Simulation summary

PET-OMAD-S (machine-learned potential) run on In7PAs3Sb3 (Imm2, #44) finished: K0 = 48 GPa